Calculated properties

compound, space group, theory, mixing enthalpy with respect to Imm2 WMoSTe3 and Imm2 WMoSeTe3 [meV per atom]
Mo2W2SeSTe6, "Cm, #8", rev-vdW-DF2, 0.187